| Crystal | Space group | System | Theory | Average nearest-neighbor outward relaxation at the defect site [Å] | Maximum change in position of a host atom [Å] |
|---|---|---|---|---|---|
| Na3AgIn2 | Fd-3m | neutral Ag vacancy, 24-atom cell | r2SCAN | -0.031 | 0.054 |
| W4Se7Te | P3m1 | neutral Te-on-W antisite (site 3 of 4), 36-atom cell | PBE+D3(BJ) | 0.249 | 0.542 |
| 2H-molybdenum(IV) selenide | - | point defect Va(Mo)×, 24-atom supercell | PBE+D3(BJ) | -0.068 | 0.068 |
| Zr3CN2 | P-3m1, #164 | point defect Va(Zr)× (site 3 of 3), 36-atom supercell | PBEsol | 0.105 | 0.113 |
| In4GaAs5 | Cm, #8 | point defect As(In)× (site 2 of 2), 30-atom supercell | PBE | -0.025 | 0.034 |
| GeSi3O8 | C2, #5 | point defect Ge(Si)× (site 2 of 2), 24-atom supercell | LDA | 0.120 | 0.148 |
| Ta2WMoS8 | Pmm2, #25 | point defect Va(S)× (next to 1 Mo and 2 Ta), 24-atom supercell | r²SCAN+D3(BJ) | -0.085 | 0.105 |
| Rb3K3Au2O2 | P-4m2, #115 | point defect Va(K)× (site 1 of 2), 30-atom supercell | PBE | 0.308 | 0.592 |
| cubic boron monoarsenide | F-43m, #216 | point defect Va(B)×, 32-atom supercell | PBE | -0.012 | 0.012 |
| w-boron nitride | - | point defect Va(N)×, biaxial ε∥ = +1.5% on (0001), 36 atoms/cell | PBEsol | 0.055 | 0.065 |
| PtSeTe | P3m1, #156 | point defect Te(Se)×, 27-atom supercell | r²SCAN+D3(BJ) | 0.018 | 0.031 |
| W2Nb2AsP3 | Fmm2, #42 | point defect W(Nb)×, 24-atom supercell | PBEsol | -0.026 | 0.042 |
| Sb6SeTe8 | P1 | neutral Sb vacancy (site 4 of 6), 30-atom cell | PBE+D3(BJ) | -0.081 | 0.206 |
| SnSi5C6 | P3m1, #156 | point defect Va(C)× (site 3 of 6), 48-atom supercell | PBE | -0.063 | 0.119 |
| L12 MnPt3 | Pm-3m | neutral Pt vacancy, 32-atom cell | PBE | -0.050 | 0.064 |
| Al2B3N5 | R3m, #160 | point defect Va(B)× (site 3 of 3), 40-atom supercell | PBEsol | 0.212 | 0.244 |
| alpha-niobium subcarbide | Pnma, #62 | point defect Va(C)×, 24-atom supercell | PBEsol | 0.028 | 0.068 |
| indium(II) telluride | Fm-3m, #225 | point defect Va(Te)×, 32-atom supercell | PBEsol | -0.272 | 1.386 |
| TaWMo | P3m1 | neutral Mo vacancy, 27-atom cell | PBE | -0.049 | 0.147 |
| InAlPAs | R3m, #160 | point defect Va(In)×, 28-atom supercell | PBE | -0.358 | 0.534 |
| TaW3Si8 | Pmmm, #47 | point defect Va(Si)× (next to 5 Si, 2 Ta and 3 W), 24-atom supercell | PBE | -0.017 | 0.102 |
| Mg4SnSiO8 | F-43m | neutral Sn-on-Mg antisite, 28-atom cell | r2SCAN | 0.162 | 0.469 |
| rock-salt ScAs | Fm-3m | neutral Sc vacancy, 32-atom cell | r2SCAN | 0.007 | 0.033 |
| Sc2AsPO8 | I-4m2, #119 | point defect Va(O)× (next to 1 P), 36-atom supercell | r2SCAN | -0.154 | 0.190 |
| lutetium orthoaluminate | Cm, #8 | point defect Va(Lu)× (7-fold site), 30-atom supercell | PBE | 0.214 | 0.294 |
| Pb2Pd3As | R-3m, #166 | point defect Va(As)×, 24-atom supercell | PBE | 0.044 | 0.154 |
| 2H-WSSe | P63mc | neutral Se vacancy, 24-atom cell | PBE+D3(BJ) | -0.063 | 0.078 |
| C49 HfSi2 | Cmcm | neutral Hf-on-Si antisite (next to 6 Hf and 2 Si), 30-atom cell | r2SCAN | 0.038 | 0.237 |
| In6AsSb5 | P3m1, #156 | point defect Sb(In)× (site 6 of 6), 36-atom supercell | r2SCAN | 0.129 | 0.180 |
| Sn3Ge2SiN8 | Pm, #6 | point defect Sn(Ge)× (site 1 of 2), 28-atom supercell | r2SCAN | 0.144 | 0.174 |
| TaNbAs2O10 | Pm | neutral O vacancy (site 2 of 10), 28-atom cell | PBE | 0.224 | 1.627 |
| ZrTiSi2 | Pmc21, #26 | point defect Va(Si)× (next to 2 Si, 3 Ti and 4 Zr), 32-atom supercell | PBE | -0.022 | 0.105 |